| Formula | Theory | Zn-N internuclear distance to the outgoing ligand in the undissociated reactant [angstrom] | Cumulative Wiberg-Mayer bond order of the leaving ligand to the remaining fragment | Inverse compliance constant of the breaking bond [N/m] | Atoms-in-molecules (AIM) charge on the leaving ligand in the reactant [e] | ΔE_elec for dissociation into unrelaxed fragments [kJ/mol] |
|---|---|---|---|---|---|---|
| gas-phase reaction ZnEt2(NMe3) → ZnEt2 + NMe3 | PBE0-D3(BJ) | 2.379 | 0.08 | 24 | 0.06 | 57 |
| gas-phase reaction ZnMe2(NHMe2) → ZnMe2 + HNMe2 | PBE0-D3(BJ) | 2.342 | 0.09 | 29 | 0.07 | 54 |